formula	system	theory	remark	average bond length of 5-fold coordinated surface O [Å]	average q_Bader of surface O bound to 5 cations [e]	mean bond length of peroxide O bound to 2 cations (at the surface) [Å]	mean Bader charge of peroxide O bound to 2 cations (at the surface) [e]	mean bond length of peroxide O bound to 5 cations (at the surface) [Å]	mean Bader charge of peroxide O bound to 5 cations (at the surface) [e]
free-standing rock-salt (Fm-3m) MgO(100) slab with 8 cation layers	2×2 periodicity, peroxide formed by adding 1 O to each face per 35 Å² cell	r2SCAN+rVV10	not checked against measurements	2.08	-1.66	2.08	-0.74	2.13	-1.01